3R-MoS2 (R3m), +3.6% uniaxial strain along [11-20], other dimensions held / PET-OMat-S+D3(BJ) (machine-learned potential) / strain-induced change in total energy 13.48 meV atom⁻¹ / σ (uniaxial, tension positive) 6.751 GPa
β-NaS, +3% biaxial strain in the (11-20) plane, other dimensions held / GGA-PBEsol / theoretical minimum direct band gap 1.130 eV
HfGe3O8 (Immm, No. 71), on the lattice of TiGe3O8 / vdW-DF-cx / electron effective mass 0.27 m₀
VF2Cl (P4/mmm, No. 123), +1.5% biaxial strain in the (110) plane, other dimensions held / GGA-PBE / net magnetic moment μ 0.50 μB per atom
LaGdV2O6 (P4/mmm, No. 123) / GGA-PBE (remark: not the ground state) / cell volume per atom 11.6 A^3/atom
SnSi4Ge5 (R3m, No. 160) / GGA-PBE / DOS near EF (about ±0.2 eV) 0.054 states/eV per atom
VB (Fm-3m, No. 225) / GGA-PBEsol / K0 249 GPa
Hf5NbCN5 (P3m1, No. 156), at 16 GPa / PET-OMat-S (machine-learned potential) / cell volume per atom 11.1 A^3/atom
Sn2GeSiO8 (Cmm2, No. 35), -3% uniaxial strain along [001] / GGA-PBEsol / maximum first-shell bond length around oxygen 2.038 angstrom / mean ε_trans 1.082 %
RuNi3Ge4 (Pm, No. 6) / SevenNet-0 (machine-learned potential) (remark: doubtful: it relaxed to a cell whose proportions differ from the given one's by over 8%) / formation energy from the elements -0.32 eV/atom
MoW3 (P2/m) / GGA-PBE / crystal density 16.71 g/cc / average nearest-neighbour interatomic distance 2.752 angstrom / cell length a 2.754 angstrom / lattice parameter b 4.497 angstrom / cell parameter along the c axis 5.275 angstrom / angle between the a and c axes of the conventional cell 100.0 degrees
Ti2VCu3 (P3m1, No. 156), on the lattice of Ti2TaCu3 / LDA / theoretical Eg 0.00 eV
zinc-blende GaBi, +0.5% uniaxial strain along [110] / GGA-PBEsol / cell volume per atom 31.7 A^3/atom
Mo3ReS5Se3 (P3m1) / LAK / net magnetic moment μ 0.08 μB per atom
Mo3Ru3Al5 (Cm, No. 8), -1.2% biaxial strain in the (001) plane / GGA-PBEsol / DOS near EF (about ±0.4 eV) 0.713 states/eV per atom / strain-induced change in total energy 3.308 meV atom⁻¹ / mean in-plane stress σ∥ (positive = tensile) -3.120 GPa
BaCaTi2O6 (Imm2, No. 44) / MACE-MPA-0 (machine-learned potential) / cell volume per atom 12.8 A^3/atom